First-principles data

According to r2SCAN+U+rVV10, InCrF4 (C2/m) has a magnetization of 0.36 T.